[DFT (r2SCAN)] rhombohedral lanthanum aluminate [R-3c], Mg_Al–V_O center, charge-state-specific ground-state geometry (remark: rough, as the host's stress is far from linear; not checked against measurements): lowest principal value of the elastic dipole tensor for q = +1, EF = E_VBM (positive = expansive) = 4.3 eV, intermediate principal double-force moment of the defect (elastic dipole, positive = expansive), charge +1, Fermi level at the top of the valence band = 5.4 eV, largest principal value of the elastic dipole tensor in charge state +1 with the Fermi level at the VBM (positive for lattice expansion) = 7.9 eV
[optB88-vdW//rev-vdW-DF2] reaction N2H4* → 2 NH2* on Ir(111) precovered with 1.9 hfac per nm², 1.61 nm² cell, hfac: hexafluoroacetylacetonate (remark: the same calculation in rev-vdW-DF2 missed its lab check on clean surfaces' barriers; the barrier may be too low, as DFT didn't follow the whole path): intrinsic activation energy of the surface step, from the adsorbed reactant = 0.48 eV
[RPBE on rescaled r2SCAN geometries] nickel monosilicide (NiSi) [Pnma], free-standing (010) nanofilm (thickness 3 nm), slab of 18 atomic layers, ordered H adlayer (3.5 atoms/nm²) on the top surface: DOS(EF) normalised by the number of atoms in the conductor = 0.298 states/(eV atom)
[PBEsol on r2SCAN geometries] Si(100)-(2×1), with one H on each dimer atom, after adding 5.1 HCl per nm², one impact of a neutral 25 eV Ar atom, impinging along the normal, aimed 0.1 Å from the highest Si, with the line 1.65 Å from an Cl atom 1.1 Å over the top and 0.10 Å from an Si atom in the top level, surface at 0 K, at maximum projectile force (remark: not checked against measurements; one trajectory, not a mean): E_pot relative to the resting slab plus the isolated projectile = 12.44 eV
[DD-PBE0 on HSE06 geometries] 4H-silicon carbide [P63mc], Au_Si, 4H polytype, Si(h) site, q = -2, S = 1/2, symmetry ~Cs: N↑ − N↓ summed over all Au atoms = 0.24 electrons, N↑ − N↓ summed over all C atoms = 0.66 electrons, N↑ − N↓ summed over all Si atoms = 0.10 electrons
[r2SCAN molecular dynamics] bare amorphous HfO2, recoil ejection of Hf from the surface, kick along the outward normal to the Hf atom, which has 5 Hf-O bonds to the surface and lies 1.85 Å below the highest atom, 1.19 nm² cell at 0 K, one trajectory after a recoil of 19.41 eV, the departing fragment being the kicked atoms with any ligands that hung on them, less any that have broken away (remark: may be off, as the trajectory didn't conserve energy well; a learned potential made the glass): magnetic moment within the departing fragment's atomic spheres at 136.15 fs = 0.00 μB, magnetic moment within the departing fragment's atomic spheres at 196.42 fs = 0.00 μB, magnetic moment within the departing fragment's atomic spheres at 253.88 fs = 0.00 μB
[rev-vdW-DF2//r2SCAN+rVV10] β-Si3N4(0001) slab capped with 6.0 NH2/nm² and 6.0 NH/nm², etch step (*N)2(*NH)SiH + HF(g) → (*N)2(*NH)SiF + H2(g) (HF replacing H), simulation box with 1.50 nm² in-plane area (remark: r2SCAN+rVV10 missed its lab check on barriers): forward barrier from the adsorbed state = 1.74 eV
[hybrid DFT (HSE06)] an O vacancy with 2 N in place of 2 O beside it near the interface of Al2O3 on Al0.25Ga0.75N(0001), 0.8 Å into the amorphous Al2O3 from interface 1, the Ga face, (0001), of Al0.25Ga0.75N against Al2O3 (remark: one site in one model; a metastable level; this method missed its lab check): E(0/-1) − EV, with EV of Al0.25Ga0.75N = 3.57 eV, E(-1/-2) − EV, with EV of Al0.25Ga0.75N = 3.49 eV
[r2SCAN+rVV10 on rescaled r2SCAN geometries] ditungsten carbide (W2C) [P-31m], F_i, energetically preferred site, F with 8 C and 6 W neighbors, referenced to F2 gas (remark: not checked against measurements): E_sol (no ZPE) = -0.17 eV, heat of solution with the ZPE correction calculated in r2SCAN = -0.17 eV
[PBEsol ΔSCF on r2SCAN+rVV10 geometries] clean (010) surface of β-Ga2O3, C atom (in C4H12NSi; bonded to 3 H and Si; one of 2 alike) of reacted SiMe2(NMe2)2 (split into C4H12NSi (on Ga and O) and C2H6N (on Ga)), areal coverage of 0.73 per square nanometer (remark: not checked against measurements; the surface is metastable, as it has a lower form; other products may be lower): C 1s binding energy shift relative to C bonded to 3 H and one Si in gas-phase SiMe2(NMe2)2 = 0.82 eV
[r2SCAN+rVV10 with HSE06 band edges + a hydrogenic model with r2SCAN's band mass] rocksalt lead selenide [Fm-3m], Br_Se, dopant-favourable growth limit, (Δμ_Br, Δμ_Se) = (-1.58, -1.33) eV with respect to the elements (remark: not checked against measurements): formation energy (charge 0, Fermi level at VBM) = 0.26 eV
[r2SCAN+rVV10 + harmonic transition-state theory on rescaled rev-vdW-DF2 geometries and vibrations] inward migration of atomic boron at the (100) surface of rhodium, B coverage 1.7 atoms/nm², from the most stable surface site to the most stable subsurface site up to 2.15 Å deep (remark: not checked against measurements): log10 k (k in s⁻¹) at 200 °C = -1.7, log10 k (k in s⁻¹) at 300 °C = 0.9, log10 k (k in s⁻¹) at 400 °C = 2.7
[r2SCAN molecular dynamics] monoclinic ZrO2(001) after hydroxylation, with 7.5 bridging OH per nm², recoil ejection of H from the surface, single trajectory, topmost H bonded to 1 surface O atom and given 6.695 eV of kinetic energy along the outward normal, 1.07 nm² supercell, T = 0 K: maximum force opposing ejection of the H atom = 5.29 eV/Å, upward displacement of the H atom at maximum force = 0.71 angstrom, emission angle with respect to the normal at the moment the hydrogen escapes the surface = 55 °, tangential kinetic energy of the hydrogen atom as it breaks free of the surface = 0.93 eV, kinetic energy in the slab upon escape of the hydrogen atom = 0.10 eV, largest displacement of any substrate atom when the hydrogen atom breaks free of the surface = 0.19 angstrom
[rev-vdW-DF2] clean rutile SnO2 (110) surface, ordered monolayer of the alcohol C4H10O (R-OH → RO* + H*, R = butyl, H* on a surface anion), 3.11 molecules/nm², 2 per cell (remark: this kind of calculation missed its lab check; sensitive to the slab's thickness; such tilts were far too large): mean chain tilt from the substrate normal = 59.5 °
[HSE06 ΔSCF on r2SCAN+rVV10 geometries] α-cristobalite SiO2(101) with 4.9 single silanols per nm², Se atom (in C5H14OSbSeSi; bonded to Si and Sb) of the adsorbed product of the step O-Sb(OEt)2* + Se(SiMe3)2 → O-Sb(OEt)(Se(SiMe3))* + SiMe3(OEt) (earlier: Sb(OEt)3 binds at O-H and loses OEt as EtOH), coverage 0.61 per nm² (remark: its lab check passed, but had no case like this; its calibration, in a metal, may not carry over; the product may have lower forms; less sure, as electrons probably drifted into a level that the hole pulls down): Se 3d5/2 BE (vs. E_vac of the adsorbate-free surface, one-point calibration to experiment) = 59.90 eV
[HISS + transition-state theory with a kT/h prefactor] O-vacancy defect near the interface between Al2SiO5 and GaN(0001), 0.8 Å into the amorphous Al2SiO5 from interface 1, the Ga face, (0001), of GaN against Al2SiO5, total charge 0, reaction: the O vacancy + H2 → 2 H on its cations (remark: one path at one site in one model; the reactants have a lower arrangement; not checked against measurements): common logarithm of the forward rate coefficient in s⁻¹, with zero-point correction, at 125 °C = 8.9, common logarithm of the forward rate coefficient in s⁻¹, with zero-point correction, at 400 °C = 10.7
[DFT (r2SCAN)] Pd2Al3 [P-3m1], rearranged defect that replaces one Al with C: ΔV_rel, 180-site supercell = -4.0 Å³, shortest defect–Al distance = 1.96 angstrom, QTAIM charge of the C defect atom = -2.54 e
[PBE0-D3(BJ) on r2SCAN+rVV10 geometries] a-Hf2Si2O5N2, reaction Si-N + HBr → Si-Br + H-N of one molecule with one Si-N bond, one representative scissile bond of 1.72 Å making angles of 109° and 128° at N, first shells: 2 O and 2 N around the attacked Si, 3 Si around the leaving N (remark: a learned potential made the glass; the molecule splits at another bond first; the attacked bond doesn't fully break): calculated Γ-point band gap of the product supercell = 5.03 eV
[DFT (r2SCAN)] wurtzite BeO [P63mc], Ag on Be's site: Bader charge of the Ag atom in charge state +2 = 1.27 e, Bader charge of the Ag atom in charge state +1 = 1.15 e, Bader charge of the Ag atom in charge state 0 = 0.91 e, Bader charge of the Ag atom in charge state -1 = 0.55 e, Bader charge of the Ag atom in charge state -3 = -0.68 e
[r2SCAN ΔSCF] amorphous In-Ga-Zn oxide (In:Ga:Zn = 3:1:2), O atom (neighbours Ga at 1.85 Å (which has 4 O), Zn at 2.00 Å (3 O), In at 2.05 Å (5 O), Zn at 2.42 Å (6 O); 2.78 Å from the defect) at an O vacancy (charge 0; the missing O was bonded to 1 In and 2 Zn; nearest metals Zn at 1.7 Å, Zn at 1.8 Å, In at 1.8 Å, In at 3.2 Å and Ga at 3.5 Å) (remark: not checked against measurements; a learned potential made the glass): O 1s BE shift vs. mean O BE of the defect-free film = 0.37 eV
[DD-PBE0 on HSE06 geometries] HfZrO4 [Pc], Sr on Hf's site next to W on Hf's site, polar orthorhombic phase, Hf and Zr in alternate (001) planes, charge -2, spin 1, about C1 symmetry, nucleus: Hf with 7 O at 2.04 to 2.25 Å, 3.49 Å from the atom with the most spin: spin density integrated over the atom's Voronoi cell = 0.004 electrons
[r2SCAN molecular dynamics] initially adsorbate-free Mo(110) slab with N added at an areal density of 1.2 nm⁻², recoil ejection of Mo from the surface, out-of-plane outward kick to Mo, recoil energy 9.643 eV, surface bonds 10 Mo-Mo and 1 Mo-N, 1.10 Å below the highest atom, 0.84 nm² cell, T 0 K, one MD run: molybdenum height increase Δh at 13.41 fs = 0.58 angstrom, molybdenum height increase Δh at 24.42 fs = 1.03 angstrom, molybdenum height increase Δh at 38.48 fs = 1.56 angstrom, molybdenum height increase Δh at 51.09 fs = 2.01 angstrom, molybdenum height increase Δh at 67.62 fs = 2.54 angstrom, molybdenum height increase Δh at 87.27 fs = 3.07 angstrom
[PBEsol ΔSCF on HSE06 geometries] orthorhombic Hf0.5Zr0.5O2(100) on amorphous SiO2, O atom (bonded to 2 Si at 1.60 to 1.67 Å with an angle of 119°; 4.6 Å from the defect's centre; 1.8 Å into the amorphous SiO2 from the interface) at an O vacancy with 2 La in place of Hf and Zr beside it (charge 0; 0.8 Å into the orthorhombic Hf0.5Zr0.5O2 from the interface) in a stack (remark: atoms' shifts narrowly missed their lab check; one small model of the interface; the alloy is an ordered stand-in; includes a wider rearrangement of the stack; atoms move off their sites): O 1s binding energy shift with respect to the same atom without the defect = 2.24 eV, O 1s core-level shift in the initial-state approximation, with respect to the same atom in the absence of the defect = 1.63 eV, final-state contribution to the O 1s core-level shift relative to the same atom without the defect = 0.61 eV
[DFT (PBEsol)] interstitial B at the Σ9 (221)[1-10] symmetric tilt grain boundary in CsCl-type NiAl, 1 B/(0.25 nm² GB), tension ⊥ GB, T = 0 K, fixed lateral cell, 56-site bicrystal, min. width 4.0 Å, GB–GB distance 14 Å, ε vs. clean bicrystal length, tension > 0 (remark: a lower structure of the boundary may exist): stress along the loading direction at 0% strain = -6.7 GPa, stress along the loading direction at 3% strain = 1.3 GPa, stress along the loading direction at 6% strain = 7.7 GPa, stress along the loading direction at 9% strain = 12.3 GPa, stress along the loading direction at 12% strain = 15.3 GPa, stress along the loading direction at 15% strain = 17.5 GPa
[HSE06 on r2SCAN+rVV10 geometries] SnSSe stacked AbC BaC on a PtSe2 layer, its S side down and Se side up (S-Sn-Se), stacking listed bottom to top, anions in uppercase, layers strained to a common in-plane lattice constant (remark: not checked against measurements): valence-band maximum (VBM) energy referenced to the upper vacuum level, at a fraction 0.33 of the path from Γ to K = -5.875 eV, fraction of the VBM state localized on layer 1 from the bottom = 89 %, fraction of the VBM state localized on layer 2 from the bottom = 11 %, conduction band edge at M with respect to the vacuum level above the slab = -4.832 eV, fraction of the CBM probability density in layer 1 from the bottom = 4 %, fraction of the CBM probability density in layer 2 from the bottom = 96 %
[PBEsol ΔSCF on r2SCAN+rVV10 geometries] clean Ge(100)-p(2×2) with buckled dimers, C atom (in CH3; bonded to 3 H, and to Ge of the surface) of the adsorbed product of the step AlMe3 → AlMe2* + Me*, areal coverage of 0.78 per square nanometer (remark: not checked against measurements; the product may have lower forms): C 1s CLS (reference: C bonded to 3 H and Al in TMAl gas) = -0.95 eV
[r2SCAN+rVV10] a-MgAl2O4, reaction Mg-O + HF → Mg-F + H-O of one molecule with one Mg-O bond, one Mg–O bond (1.96 Å, chosen for a low saddle-point energy), Mg under attack 5-fold coordinated by O, leaving O shared by 2 Al and 1 Mg at 109° and 133° to the bond (remark: a learned potential made the glass; other bonds change too; the attacked bond doesn't fully break): ZPE(products) − ZPE(free reactant molecule) − ZPE(empty glass) = 0.11 eV
[HSE06 on r2SCAN geometries] GaN [P63mc], Y on Ga's site at the threading screw (c-type) dislocation, Burgers vector [0001], line along [0001], lowest core structure found, one defect per 10.4 Å of line (remark: the same calculation in r2SCAN missed its lab check in Si): dislocation binding energy for a Fermi level 1.36 eV above the valence band maximum, positive if attractive = 1.60 eV, dislocation binding energy for a Fermi level 3.07 eV above the valence band maximum, positive if attractive = 1.82 eV
[optB88-vdW//rev-vdW-DF2] SiH2Cl2* → SiH2Cl* + Cl* over Si-terminated NiSi2(111) in the presence of 5.2 CH2CHCH2 per nm², slab area 1.15 × 10⁻¹⁴ cm² per cell (remark: not checked against measurements; the surface itself rearranges; the layer has a lower arrangement that the search missed; the search may have missed a lower arrangement of the layer): ΔrE for separately adsorbed species = -0.35 eV
[r2SCAN on HSE06 geometries] wurtzite aluminum nitride [P63mc], Be_Al–Si_Al center, charge +1, spin 1/2, about Cs symmetry, nucleus: Al with 4 N at 1.87 to 1.90 Å, 1.89 Å from the atom with the most spin, mean of 2 alike: quadrupole coupling constant CQ(²⁷Al) = 4.69 MHz, spin density integrated over the atom's Voronoi cell = -0.004 electrons
[transition-state theory on r2SCAN+rVV10] single Al adatom on the Nb(100) surface (remark: this method missed its lab check on barriers; the prefactor is assumed, and may be tenfold off): exchange rate per path with a surface atom at 25 °C = 1.8e-11 s⁻¹, exchange rate per path with a surface atom at 100 °C = 9.8e-07 s⁻¹, exchange rate per path with a surface atom at 250 °C = 0.25 s⁻¹, exchange rate per path with a surface atom at 400 °C = 250 s⁻¹
[ωB97X-D3(BJ)] the gas-phase ligand exchange TiHBr3 + SiH4 → TiH2Br2 + SiH3Br: length of the first reactant's titanium–bromine bond undergoing reaction = 2.30 angstrom, Mayer bond order (MBO) of the reactive Ti–Br bond in the first reactant = 1.20, net charge on the Ti atom in reactant 1 by Hirshfeld partitioning = 0.34 e, length of the reacting Si–H bond in the second reactant = 1.48 angstrom, Si-H Mayer BO (reacting bond, reactant 2) = 0.96, charge on the silicon centre in the second reactant by Hirshfeld partitioning = 0.29 e